Computed values

With DFT-r2SCAN, we obtain for Zr<sub>3</sub>PtP in Cmcm a Zr 4d partial density of states at the Fermi level per eV per Zr atom of 0.58, a Pt 5d partial density of states at the Fermi level per eV per Pt atom of 0.19 and a P 3p partial density of states at the Fermi level per eV per P atom of 0.075.

With DFT-r2SCAN, we obtain for Y<sub>3</sub>NiGa<sub>10</sub> in Pmmm an Y 4d partial density of states at the Fermi level per eV per Y atom of 0.47, a Ni 3d partial density of states at the Fermi level per eV per Ni atom of 0.16, a Ga 4s partial density of states at the Fermi level per eV per Ga atom of 0.020 and a Ga 4p partial density of states at the Fermi level per eV per Ga atom of 0.12.

Calculations on LaPd<sub>2</sub>PtP in P4/nmm with DFT-r2SCAN yield a La 5d partial density of states at the Fermi level per eV per La atom of 0.40, a La 4f partial density of states at the Fermi level per eV per La atom of 0.044, a Pd 4d partial density of states at the Fermi level per eV per Pd atom of 0.30, a Pt 5d partial density of states at the Fermi level per eV per Pt atom of 0.19 and a P 3p partial density of states at the Fermi level per eV per P atom of 0.34.

With DFT-r2SCAN, we obtain for orthorhombic TmPd₂Si in Pnma a Tm 5d partial density of states at the Fermi level per eV per Tm atom of 0.40, a Pd 4d partial density of states at the Fermi level per eV per Pd atom of 0.14 and a Si 3p partial density of states at the Fermi level per eV per Si atom of 0.31.

Calculations on Hf2TiNbO in P4/mmm with DFT-r2SCAN yield a Hf 5d partial density of states at the Fermi level per eV per Hf atom of 0.61, a Ti 3d partial density of states at the Fermi level per eV per Ti atom of 1.12, a Nb 4d partial density of states at the Fermi level per eV per Nb atom of 0.83 and an O 2p partial density of states at the Fermi level per eV per O atom of 0.023.

With DFT-r2SCAN, we obtain for Pd5PtAg4 in P4/mmm a Pd 4d partial density of states at the Fermi level per eV per Pd atom of 0.62, a Pt 5d partial density of states at the Fermi level per eV per Pt atom of 1.27 and an Ag 4d partial density of states at the Fermi level per eV per Ag atom of 0.064.

With DFT-r2SCAN, we obtain for MgHf<sub>5</sub>N<sub>6</sub> in C2/m a Hf 5d partial density of states at the Fermi level per eV per Hf atom of 0.42 and a N 2p partial density of states at the Fermi level per eV per N atom of 0.088.

Calculations on Fe<sub>3</sub>GaGe<sub>2</sub> in P6/mmm with DFT-r2SCAN yield a Fe 3d partial density of states at the Fermi level per eV per Fe atom of 0.45, a Ga 4s partial density of states at the Fermi level per eV per Ga atom of 0.002, a Ga 4p partial density of states at the Fermi level per eV per Ga atom of 0.095, a Ge 4s partial density of states at the Fermi level per eV per Ge atom of 0.025 and a Ge 4p partial density of states at the Fermi level per eV per Ge atom of 0.12.

Calculations on La2RuAuC in P4/mmm with DFT-r2SCAN yield a La 5d partial density of states at the Fermi level per eV per La atom of 0.54, a La 4f partial density of states at the Fermi level per eV per La atom of 0.057, a Ru 4d partial density of states at the Fermi level per eV per Ru atom of 0.48, an Au 5d partial density of states at the Fermi level per eV per Au atom of 0.075 and a C 2p partial density of states at the Fermi level per eV per C atom of 0.18.

Calculations on Sc<sub>3</sub>Mg<sub>2</sub>Al in P-3m1 with DFT-r2SCAN yield a Sc 3d partial density of states at the Fermi level per eV per Sc atom of 1.35 and an Al 3p partial density of states at the Fermi level per eV per Al atom of 0.24.

Calculations on La<sub>3</sub>Ni<sub>3</sub>Ru in C2/m with DFT-r2SCAN yield a La 5d partial density of states at the Fermi level per eV per La atom of 0.66, a La 4f partial density of states at the Fermi level per eV per La atom of 0.064, a Ni 3d partial density of states at the Fermi level per eV per Ni atom of 0.45 and a Ru 4d partial density of states at the Fermi level per eV per Ru atom of 0.90.

Calculations on PtAg2Au5 in Pbam with DFT-r2SCAN yield a Pt 5d partial density of states at the Fermi level per eV per Pt atom of 0.37, an Ag 4d partial density of states at the Fermi level per eV per Ag atom of 0.069 and an Au 5d partial density of states at the Fermi level per eV per Au atom of 0.076.

Calculations on Sr<sub>4</sub>Pd<sub>2</sub>Al<sub>3</sub> in C2/m with DFT-r2SCAN yield a Sr 4d partial density of states at the Fermi level per eV per Sr atom of 0.55, a Pd 4d partial density of states at the Fermi level per eV per Pd atom of 0.20 and an Al 3p partial density of states at the Fermi level per eV per Al atom of 0.55.

With DFT-r2SCAN, we obtain for Zr<sub>2</sub>IrGe<sub>2</sub> in C2/m a Zr 4d partial density of states at the Fermi level per eV per Zr atom of 0.79, an Ir 5d partial density of states at the Fermi level per eV per Ir atom of 0.47, a Ge 4s partial density of states at the Fermi level per eV per Ge atom of 0.014 and a Ge 4p partial density of states at the Fermi level per eV per Ge atom of 0.16.

Calculations on NbPd<sub>2</sub>Pt<sub>2</sub> in C2/m with DFT-r2SCAN yield a Nb 4d partial density of states at the Fermi level per eV per Nb atom of 0.91, a Pd 4d partial density of states at the Fermi level per eV per Pd atom of 0.46 and a Pt 5d partial density of states at the Fermi level per eV per Pt atom of 0.49.

With r²SCAN+rVV10, we obtain for Ba2LaTe3 in P-3m1 a Ba 5d partial density of states at the Fermi level per eV per Ba atom of 0.30, a La 5d partial density of states at the Fermi level per eV per La atom of 1.07, a La 4f partial density of states at the Fermi level per eV per La atom of 0.18, a Te 5s partial density of states at the Fermi level per eV per Te atom of 0.001 and a Te 5p partial density of states at the Fermi level per eV per Te atom of 0.043.

Calculations on SrZrRuO<sub>6</sub> in P-31c with DFT-r2SCAN yield a Sr 4d partial density of states at the Fermi level per eV per Sr atom of 0.081, a Zr 4d partial density of states at the Fermi level per eV per Zr atom of 0.076, a Ru 4d partial density of states at the Fermi level per eV per Ru atom of 1.92 and an O 2p partial density of states at the Fermi level per eV per O atom of 0.50.

Calculations on Pd<sub>3</sub>AuB in Amm2 with DFT-r2SCAN yield a Pd 4d partial density of states at the Fermi level per eV per Pd atom of 0.25, an Au 5d partial density of states at the Fermi level per eV per Au atom of 0.12 and a B 2p partial density of states at the Fermi level per eV per B atom of 0.29.

Calculations on TaPdAl in I4mm with DFT-r2SCAN yield a Ta 5d partial density of states at the Fermi level per eV per Ta atom of 0.46, a Pd 4d partial density of states at the Fermi level per eV per Pd atom of 0.29 and an Al 3p partial density of states at the Fermi level per eV per Al atom of 0.13.

Calculations on Ba<sub>3</sub>CaPd in Pm-3m with DFT-r2SCAN yield a Ba 5d partial density of states at the Fermi level per eV per Ba atom of 0.67, a Ca 3d partial density of states at the Fermi level per eV per Ca atom of 0.51 and a Pd 4d partial density of states at the Fermi level per eV per Pd atom of 0.032.

With DFT-r2SCAN, we obtain for Mg<sub>3</sub>Ni<sub>8</sub>Sn in R3m a Ni 3d partial density of states at the Fermi level per eV per Ni atom of 1.08, a Sn 5s partial density of states at the Fermi level per eV per Sn atom of 0.090 and a Sn 5p partial density of states at the Fermi level per eV per Sn atom of 0.35.

Calculations on CaPdZnSn<sub>2</sub> in I-4m2 with DFT-r2SCAN yield a Ca 3d partial density of states at the Fermi level per eV per Ca atom of 0.29, a Pd 4d partial density of states at the Fermi level per eV per Pd atom of 0.28, a Zn 3d partial density of states at the Fermi level per eV per Zn atom of 0.013, a Sn 5s partial density of states at the Fermi level per eV per Sn atom of 0.046 and a Sn 5p partial density of states at the Fermi level per eV per Sn atom of 0.46.

With DFT-r2SCAN, we obtain for Sc<sub>2</sub>AsSe in P4/mmm a Sc 3d partial density of states at the Fermi level per eV per Sc atom of 0.65, an As 4s partial density of states at the Fermi level per eV per As atom of 0.003, an As 4p partial density of states at the Fermi level per eV per As atom of 0.075 and a Se 4p partial density of states at the Fermi level per eV per Se atom of 0.053.

With DFT-r2SCAN, we obtain for Sm<sub>3</sub>Os<sub>4</sub>Ge<sub>13</sub> in Pm-3n a Sm 5d partial density of states at the Fermi level per eV per Sm atom of 0.33, an Os 5d partial density of states at the Fermi level per eV per Os atom of 0.57, a Ge 4s partial density of states at the Fermi level per eV per Ge atom of 0.032 and a Ge 4p partial density of states at the Fermi level per eV per Ge atom of 0.28.